Calculated properties

PBEsol run on As2VW (Pmc2_1, no. 26) finished: calculated band-gap energy = 0.00 eV